Calculated properties

formula & space group & case & functional & remark & result \\
\hline
Fe4Ni & - & thin film exposing the (10-11) face, about 8 Å thick ({733} on the underlying cubic axes), with Cu for the outermost Fe & GAM & - & density of states within about 0.2 eV of the Fermi level 0.899 states/eV per atom; spin polarisation near the Fermi level -69.30 %; largest spin moment on one atom 2.941 μB \\
BaPtGa & P213 & (001) surface, 10.2 Å film & PBEsol & - & density of states within about 0.2 eV of the Fermi level 0.499 states/eV per atom \\
orthorhombic Pt2B(010) surface & Fddd, No. 70 & 8.6 Å film & HSE06 & doubtful & density of states within about 0.2 eV of the Fermi level 0.221 states/eV per atom \\
IrGe4 & Ccce & (001) surface, 8.5 Å film & r²SCAN & - & density of states within about 0.2 eV of the Fermi level 0.455 states/eV per atom \\
monoclinic FePt3Ga & C2/c, No. 15 & - & HISS & - & density of states within about 0.2 eV of the Fermi level 0.254 states/eV per atom; spin polarisation near the Fermi level -19.84 %; largest spin moment on one atom 3.735 μB \\
Sc2ZnGa & - & thin film exposing the (110) face, about 9 Å thick & r²SCAN & - & density of states within about 0.2 eV of the Fermi level 0.811 states/eV per atom \\
orthorhombic Zr2MoGe6 & C222, No. 21 & - & PBEsol & - & density of states within about 0.2 eV of the Fermi level 0.278 states/eV per atom; shear modulus (Hill average) 103.5 GPa; Young's modulus (Hill average) 249.0 GPa; Poisson's ratio (Hill average) 0.203; longitudinal speed of sound in a polycrystal 5.917 km/s; transverse speed of sound in a polycrystal 3.612 km/s \\
orthorhombic Ni5As2(010) surface & Ibam, No. 72 & 11.2 Å film & HSE12s & - & density of states within about 0.2 eV of the Fermi level 0.342 states/eV per atom \\
tetragonal LaRuGe(100) surface & P4/nmm, No. 129 & 4.3 Å film & LDA & - & density of states within about 0.2 eV of the Fermi level 0.998 states/eV per atom \\
hexagonal La2RuIr3(10-10) surface & P6_3/mmc, No. 194 & 14.1 Å film & r²SCAN & - & density of states within about 0.2 eV of the Fermi level 0.821 states/eV per atom \\
tetragonal ordered W0.625Mo0.375(110) surface & P4/mmm, No. 123 & 8.9 Å film & PBEsol & doubtful & density of states within about 0.2 eV of the Fermi level 0.820 states/eV per atom \\
tetragonal ordered Zr0.2Ti0.8Fe & P4/mmm, No. 123 & - & PBEsol & - & density of states within about 0.2 eV of the Fermi level 0.442 states/eV per atom; shear modulus (Hill average) 88.67 GPa; Young's modulus (Hill average) 231.9 GPa; elastic constant C11 380.7 GPa; elastic constant C12 99.04 GPa; elastic constant C13 119.5 GPa \\
Ca2MgRh2 & P4/mbm & (100) surface, 10.4 Å film & r²SCAN & - & density of states within about 0.2 eV of the Fermi level 0.412 states/eV per atom \\
VNiGe & Pnma & (110) surface, 9.3 Å film & r2SCAN+rVV10 & - & density of states within about 0.2 eV of the Fermi level 0.883 states/eV per atom \\
tetragonal Ti4CoCu3(100) surface & I4mm, No. 107 & 6.4 Å film & PBEsol & - & density of states within about 0.2 eV of the Fermi level 0.911 states/eV per atom \\
hexagonal Ta4SnC2P(11-20) surface & P-6m2, No. 187 & 4.9 Å film & WC & - & density of states within about 0.2 eV of the Fermi level 0.551 states/eV per atom \\
rhombohedral Co2ZnSn4(10-11) surface & R-3m, No. 166 & 7.2 Å film & BLYP & - & density of states within about 0.2 eV of the Fermi level 0.723 states/eV per atom \\
Ru2Co5 & - & thin film exposing the (0001) face, about 14 Å thick ({111} on the underlying cubic axes) & MS1 & - & density of states within about 0.2 eV of the Fermi level 0.847 states/eV per atom; spin polarisation near the Fermi level -11.67 %; largest spin moment on one atom 1.888 μB \\
tetragonal CaNiRuGe2 & I-4m2, No. 119 & - & HSE06 & - & density of states within about 0.2 eV of the Fermi level 0.240 states/eV per atom \\
La4Bi2AsN2 & C2/m & (010) surface, 6.2 Å film & r2SCAN+SOC & - & density of states within about 0.2 eV of the Fermi level 0.280 states/eV per atom \\
tetragonal Sc3Rh2Ag(110) surface & P4/mmm, No. 123 & 6.8 Å film & r2SCAN+D3(BJ)-ATM & - & density of states within about 0.2 eV of the Fermi level 0.645 states/eV per atom \\
cubic Mn2FeGa(110) surface & F-43m, No. 216 & 8.0 Å film & BEEF-vdW & doubtful & density of states within about 0.2 eV of the Fermi level 1.089 states/eV per atom; spin polarisation near the Fermi level 14.21 %; largest spin moment on one atom 2.968 μB \\
tetragonal NbPd2(110) surface & I4/mmm, No. 139 & 9.4 Å film & SCAN+rVV10 & - & density of states within about 0.2 eV of the Fermi level 0.650 states/eV per atom \\
orthorhombic Pt5Cu(010) surface & Cmmm, No. 65 & 17.4 Å film & WC & - & density of states within about 0.2 eV of the Fermi level 1.136 states/eV per atom \\
monoclinic Au6Ag2Zn3(100) surface & C2/m, No. 12 & 4.6 Å film & r²SCAN & - & density of states within about 0.2 eV of the Fermi level 0.256 states/eV per atom \\
orthorhombic Ca3Ir2Zn3(001) surface & Cmcm, No. 63 & 14.8 Å film & HSE06 & - & density of states within about 0.2 eV of the Fermi level 0.198 states/eV per atom \\
monoclinic W4Mo3(001) surface & C2/m, No. 12 & 15.6 Å film & r2SCAN+SOC & - & density of states within about 0.2 eV of the Fermi level 0.629 states/eV per atom \\
tetragonal Sr2Ti2Bi2OF2 & I4/mmm, No. 139 & - & BEEF-vdW & - & density of states within about 0.2 eV of the Fermi level 0.415 states/eV per atom \\
rhombohedral Cu6Al(11-20) surface & R-3m, No. 166 & 6.5 Å film & HISS & doubtful & density of states within about 0.2 eV of the Fermi level 0.135 states/eV per atom \\
tetragonal HfVGe(001) surface & P4/nmm, No. 129 & 7.2 Å film & r²SCAN & - & density of states within about 0.2 eV of the Fermi level 1.359 states/eV per atom \\
Sc3Rh2 & - & thin film exposing the (0001) face, about 11 Å thick, with Zr for the outermost Sc & LDA & - & density of states within about 0.2 eV of the Fermi level 0.803 states/eV per atom \\
tetragonal Y4Sc3(101) surface & I4/mmm, No. 139 & 13.6 Å film & HSE06 & - & density of states within about 0.2 eV of the Fermi level 1.267 states/eV per atom \\